Computed values

Q: What does PBEsol ΔSCF on HSE06 geometries give for an O atom (bonded to 1 Si at 1.60 Å and 1 Ga at 1.82 Å with an angle of 126°; 2.5 Å from the defect's centre; 0.9 Å into the amorphous SiO2 from the interface at the Ga face (0001) of GaN) at a Ga dangling bond (backed by three N) with added OH (charge 0; 0.4 Å into the amorphous SiO2 from the interface at the Ga face (0001) of GaN) in a stack of SiO2/GaN stack with interfaces on the polar GaN faces (remark: atoms' shifts narrowly missed their lab check; one small model of the interface)?
A: The ΔEB(O 1s) referenced to the average line position inside the a-SiO2 layer without the defect is -1.25 eV, the ΔE_init(O 1s) relative to the mean binding energy inside defect-free a-SiO2 is -0.28 eV and the final-state contribution to the O 1s core-level shift relative to the mean line inside defect-free amorphous SiO2 is -0.97 eV.

Q: What does HSE06 ΔSCF on r2SCAN+rVV10 geometries give for an O atom (bonded to C and Hf; one of 4 alike) of intact adsorbed Hf(OEt)4 on β-Si3N4(0001) surface with 6.0 NH2 and 6.0 NH groups per nm² (coverage 0.67 per nm²) (remark: not checked against measurements)?
A: The core-level O 1s binding-energy shift (relative to O bonded to C and Hf in gaseous Hf(OEt)4, a mean over 4 such atoms) is -1.47 eV.